RbO6 [C2/c, monoclinic] was studied in DFT-r2SCAN, where its net magnetic moment equals 0.00 μB per atom.